Simulation summary

At the rVV10 level, rhombohedral VNb₃Te₈ (R-3m) (remark: not the ground state) shows a ΔE_f of -0.32 eV atom⁻¹. At the r2SCAN-L level, tetragonal Pt₄Ta (I4/m) shows a ΔE_f of -0.54 eV atom⁻¹. According to BEEF-vdW, rhombohedral NbZrHf₂N₃ (R3m) (remark: doubtful: it includes the strain energy of another functional's geometry) has a ΔE_f of -1.23 eV atom⁻¹. At the PET-OMat-S (machine-learned potential) level, beta-Ge₃N₄ shows a ΔE_f of -0.10 eV atom⁻¹. Measurements on Ge3N4 (phase not stated) find a formation enthalpy of -15.1 kcal/mol (298 K). At the TM level, tetragonal Cu₃La₂Ca (P4/mmm) (remark: doubtful: it includes the strain energy of another functional's geometry) shows a ΔE_f of 0.02 eV atom⁻¹. At the DFT-HSE06 level, monoclinic Rb₃As₂ (C2/c) (remark: doubtful: it includes the strain energy of another functional's geometry) shows a ΔE_f of -0.35 eV atom⁻¹. At the r2SCAN-L level, hexagonal AuV₄C₂S (P-6m2) (remark: doubtful: it includes the strain energy of another functional's geometry) shows a ΔE_f of -0.63 eV atom⁻¹. At the vdW-DF-C09 level, tetragonal Cu₅Pt₄ (I4/mmm) (remark: doubtful: it includes the strain energy of another functional's geometry) shows a ΔE_f of -0.06 eV atom⁻¹.